Within DFT (r2SCAN), Bi migration by the vacancy mechanism in RuAl (space group Pm-3m) (on Ru's site, paired with a vacancy of Ru) (remark: not checked against measurements; may not be converged with the cell's size) is found to have a binding energy of the solute–vacancy pair (positive values mean binding) of 0.33 eV.

Within RPBE on r2SCAN geometries, Sc diffusion by exchange with a vacancy in cubic rhodium aluminide (space group Pm-3m) (on the Rh sublattice, in a pair with one Rh vacancy) (remark: not checked against measurements; may not be converged with the cell's size) is found to have a binding energy of the solute–vacancy pair (positive values mean binding) of 0.27 eV.

La migration by the vacancy mechanism in TiSi (space group Pnma) (on Si's site, paired with a vacancy of Si, axes b < c < a) was studied in PBEsol on r2SCAN geometries (remark: not checked against measurements; the host rearranges differently round the pair and the lone vacancy; in the lowest pair an atom of Ti has filled the Si vacancy and left its own site empty), where its binding energy of the solute–vacancy pair (positive values mean binding) equals 2.07 eV.